Simulation summary

## gas-phase ion-pair formation e⁻ + PPhCl2 → PCl2⁻ + Ph⁺ + e⁻
CCSD(T)//ωB97X-D3(BJ) results
remark: not checked against measurements
thermochemical threshold at 0 K: 10.06 eV